Simulation summary

Within revPBE+D3(BJ), the (0001) surface of Cu3Ga (P63/mmc) (4.3 Å film) is found to have a work function of 4.4 eV.